Calculations on A15 triniobium aluminide in Pm-3n, cubic (+0.5% (110) biaxial strain) with GGA-PBEsol yield a density of states within about 0.2 eV of the Fermi level of 1.386 states/eV per atom and a mean in-plane stress, positive in tension of -0.144 GPa.